With hybrid DFT (HSE06), we obtain for O interstitial (O_i) near the interface, o-Hf0.5Zr0.5O2(100) on a-SiO2 (3.0 Å into the orthorhombic Hf0.5Zr0.5O2 from interface 2, bonded to 1 Hf + 2 Zr at charge +1, bonded to 1 Hf + 2 Zr at charge -2) (remark: one site in one model; a metastable level; the defect moves or rebonds away from this site; its depth differs with its charge; this method missed its lab check; includes rebonding) an optical (-1 → -2) transition level above the o-Hf0.5Zr0.5O2 VBM of 3.59 eV, a Franck-Condon relaxation energy in charge state -2 after the vertical transition from -1 of 1.82 eV, an optical (-2 → -1) transition level above the o-Hf0.5Zr0.5O2 VBM of 0.24 eV, a Franck-Condon relaxation energy in charge state -1 after the vertical transition from -2 of 1.52 eV and a mass-weighted structural difference between the equilibrium geometries in charge states -1 and -2 of 4.9 amu^½ Å.